formula; space group; method; result
NH₄MnF₃; Pnma; r2SCAN+U with the gap of HSE06, with independent particles; "film extinction coefficient at 193 nm 0.01; film n at 193 nm 1.64"
TlHg₆; P4/mmm; r2SCAN, with independent particles; "film extinction coefficient at 193 nm 1.05; film n at 193 nm 0.67"
olivine-type Mg₂SiS₄; -; r2SCAN with the gap of HSE06, with independent particles; "film extinction coefficient at 193 nm 1.15; film n at 193 nm 3.18"
Re₇Cr₆; R-3m; r2SCAN, with independent particles; "film extinction coefficient at 193 nm 3.08; film n at 193 nm 1.09"
PbMg2O4; Pbam; r2SCAN with the gap of HSE06, with independent particles; "film extinction coefficient at 193 nm 0.55; film n at 193 nm 1.98"
IrSbSe4; C2/m; r2SCAN+rVV10 with the gap of HSE06, with independent particles; "film extinction coefficient at 193 nm 2.22; film n at 193 nm 1.77"
Hf₂Mg; I4/mmm; r2SCAN, with independent particles; "film extinction coefficient at 193 nm 2.26; film n at 193 nm 1.16; thickness giving an optical density (OD) of 3 at a wavelength of 193 nm 49 nm"
GaCdTb; P-62m; r2SCAN, with independent particles; "film extinction coefficient at 193 nm 2.12; film n at 193 nm 1.09"
InBi₄Se₇; P-3m1; r2SCAN+rVV10, with independent particles; "film extinction coefficient at 193 nm 1.45; film n at 193 nm 0.90"
Zn₂RhSc₃; Cmmm; r2SCAN, with independent particles; "film extinction coefficient at 193 nm 2.22; film n at 193 nm 1.14"
W₁₃Ti₃; R-3m; r2SCAN, with independent particles; "film extinction coefficient at 193 nm 3.44; film n at 193 nm 1.33; thickness giving an optical density (OD) of 3 at a wavelength of 193 nm 31 nm"
SnZnPr; Pnma; r2SCAN, with independent particles; "film extinction coefficient at 193 nm 2.24; film n at 193 nm 0.91; thickness giving an optical density (OD) of 3 at a wavelength of 193 nm 50 nm"